Calculated properties

- amorphous InGaZnO4 (cooled at 270 K/ps), O atom (bonded to 1 Ga and 1 Zn; to 1 In, 1 Ga and 1 Zn without the defect; 1.47 Å from the defect) at interstitial H (charge -1; as a hydroxyl; nearest metals Ga at 2.2 Å, In at 2.6 Å, In at 2.6 Å, Zn at 2.9 Å and In at 3.4 Å): r²SCAN (remark: not checked against measurements; a learned potential made the glass; it may ionize in a larger cell; metals trap two of the electrons, and in HSE06 such forms are almost never as stable as charge +1; without the cell's charged background, about 0.2 eV higher per unit of positive charge; with the core hole its sign may differ) initial-state O 1s binding energy relative to the average for oxygen in the defect-free film -1.12 eV, defect-induced initial-state shift in the O 1s binding energy of the same atom -0.68 eV